## bond cleavage in isolated HfCl(NH₂)₃⁻ giving HfCl(NH₂)₂⁻ + NH₂
ωB97M-V//ωB97X-D3(BJ) results
remark: not checked against measurements; the ion is at best metastable; a dipole-bound anion wouldn't show in this basis
dissociation energy at 0 K: 3.73 eV

## the gas-phase dissociation TeCl(NH2)⁺ → Te(NH2) + Cl⁺
ωB97M-V//ωB97X-D3(BJ) results
remark: not checked against measurements
dissociation energy at 0 K: 7.37 eV

## gas-phase dissociation SiH2(NsBu2)⁻ → SiH2⁻ + NsBu2
ωB97M-V//ωB97X-D3(BJ) results
remark: not checked against measurements
dissociation energy at 0 K: 3.04 eV

## gas-phase dissociation La(SiH3)3⁺ (rearranged) → La(SiH3)2 + SiH3⁺
ωB97M-V//ωB97X-D3(BJ) results
remark: not checked against measurements
dissociation energy at 0 K: 4.45 eV